{"compound": "gaseous HNCO", "system": "name: isocyanic acid", "method": "B2GP-PLYP-D3(BJ)//ωB97X-D3(BJ)", "remark": "not checked against measurements; the ion is at best metastable", "anion vertical detachment energy [eV]": 0.76}
{"compound": "gaseous La(iPr-fmd)", "system": "name: (N,N'-diisopropylformamidinato)lanthanum", "method": "r²SCAN-D4//ωB97X-D3(BJ)", "remark": "not checked against measurements", "anion vertical detachment energy [eV]": 0.50}
{"compound": "gaseous HfCpH", "system": "name: (cyclopentadienyl)hydridohafnium", "method": "B2GP-PLYP-D3(BJ)//ωB97X-D3(BJ)", "remark": "not checked against measurements; spin-contaminated", "anion vertical detachment energy [eV]": 0.30}
{"compound": "gaseous PtBr(CO)", "system": "name: bromo(carbonyl)platinum", "method": "ωB97M-V//ωB97X-D3(BJ)", "remark": "not checked against measurements; unsure, as CCSD(T) disagrees", "anion vertical detachment energy [eV]": 3.52}
{"compound": "gaseous AlF3(NHMe2)", "system": "name: (dimethylamine)trifluoroaluminium", "method": "ωB97M-V//ωB97X-D3(BJ)", "remark": "not checked against measurements; the ion is at best metastable", "anion vertical detachment energy (the anion is in loosely held pieces) [eV]": 2.35}
{"compound": "gaseous HfCpBr", "system": "name: bromo(cyclopentadienyl)hafnium", "method": "r²SCAN-D4//ωB97X-D3(BJ)", "remark": "not checked against measurements", "anion vertical detachment energy [eV]": 0.74}
{"compound": "gaseous MeSO3H", "system": "name: methanesulfonic acid", "method": "ωB97M-V//ωB97X-D3(BJ)", "remark": "not checked against measurements; spin-contaminated", "anion vertical detachment energy (the anion is in loosely held pieces) [eV]": 4.04}
{"compound": "gaseous MnMe", "system": "name: methylmanganese", "method": "B2GP-PLYP-D3(BJ)//ωB97X-D3(BJ)", "remark": "not checked against measurements", "anion vertical detachment energy [eV]": 0.78}
{"compound": "gaseous Fe(CO)4", "system": "name: tetracarbonyliron", "method": "PBE0-D3(BJ)//ωB97X-D3(BJ)", "remark": "not checked against measurements", "anion vertical detachment energy [eV]": 2.84}
{"compound": "gaseous RuI", "system": "name: ruthenium monoiodide", "method": "PBE0-D3(BJ)//ωB97X-D3(BJ)", "remark": "not checked against measurements; not a one-electron transition, so may not be a spectrum's first strong band; probably a little low, as the bonds to iodine come out too short", "anion vertical detachment energy [eV]": 1.55}
{"compound": "gaseous CH2FCH2F", "system": "name: 1,2-difluoroethane", "method": "PBE0-D3(BJ)//ωB97X-D3(BJ)", "remark": "not checked against measurements; the ion is at best metastable", "anion vertical detachment energy (the anion is in loosely held pieces) [eV]": 3.62}
{"compound": "gaseous MoOCl(NEtMe)", "system": "name: chloro(ethylmethylamido)oxomolybdenum", "method": "r²SCAN-D4//ωB97X-D3(BJ)", "remark": "not checked against measurements", "anion vertical detachment energy [eV]": 1.21}
{"compound": "gaseous SiF3(NHtBu)", "system": "name: (tert-butylamino)trifluorosilane", "method": "r²SCAN-D4//ωB97X-D3(BJ)", "remark": "not checked against measurements; the ion is at best metastable", "anion vertical detachment energy [eV]": 1.84}
{"compound": "gaseous Mo(CO)(PH3)", "system": "name: carbonyl(phosphine)molybdenum", "method": "B2GP-PLYP-D3(BJ)//ωB97X-D3(BJ)", "remark": "not checked against measurements", "anion vertical detachment energy (the anion is rearranged) [eV]": 2.19}
{"compound": "gaseous ZnEtF", "system": "name: ethylfluorozinc", "method": "CCSD(T)//ωB97X-D3(BJ)", "remark": "not checked against measurements; the ion is at best metastable", "anion vertical detachment energy [eV]": 0.91}
{"compound": "gaseous Fe(CO)3(PH3)", "system": "name: tricarbonyl(phosphine)iron", "method": "PBE0-D3(BJ)//ωB97X-D3(BJ)", "remark": "not checked against measurements; the double hybrid and the other functionals disagree", "anion vertical detachment energy [eV]": 2.17}
{"compound": "gaseous HfCpF3", "system": "name: (cyclopentadienyl)trifluorohafnium", "method": "PBE0-D3(BJ)//ωB97X-D3(BJ)", "remark": "not checked against measurements; the ion is at best metastable", "anion vertical detachment energy [eV]": 1.25}
{"compound": "gaseous (CH2SiCl2)2", "system": "name: 1,1,3,3-tetrachloro-1,3-disilacyclobutane", "method": "B2GP-PLYP-D3(BJ)//ωB97X-D3(BJ)", "remark": "not checked against measurements", "anion vertical detachment energy [eV]": 2.75}
{"compound": "gaseous MoCp(allyl)(CO)", "system": "name: (allyl)(carbonyl)(cyclopentadienyl)molybdenum", "method": "ωB97M-V//ωB97X-D3(BJ)", "remark": "not checked against measurements", "anion vertical detachment energy [eV]": 1.56}
{"compound": "gaseous c-C4F8", "system": "name: octafluorocyclobutane", "method": "PBE0-D3(BJ)//ωB97X-D3(BJ)", "remark": "not checked against measurements", "anion vertical detachment energy [eV]": 2.01}
{"compound": "gaseous PdF3", "system": "name: palladium trifluoride", "method": "B2GP-PLYP-D3(BJ)//ωB97X-D3(BJ)", "remark": "not checked against measurements; spin-contaminated", "anion vertical detachment energy [eV]": 5.29}
{"compound": "gaseous RuH2F", "system": "name: fluorodihydridoruthenium", "method": "ωB97M-V//ωB97X-D3(BJ)", "remark": "not checked against measurements", "anion vertical detachment energy [eV]": 2.06}
{"compound": "gaseous NiCl", "system": "name: nickel monochloride", "method": "CCSD(T)//ωB97X-D3(BJ)", "remark": "not checked against measurements; a ground state's spin is unsure; not a one-electron transition, so may not be a spectrum's first strong band", "anion vertical detachment energy [eV]": 1.52}
{"compound": "gaseous tBu-dad", "system": "name: 1,4-di-tert-butyl-1,4-diazabutadiene", "method": "B2GP-PLYP-D3(BJ)//ωB97X-D3(BJ)", "remark": "not checked against measurements", "anion vertical detachment energy [eV]": 0.43}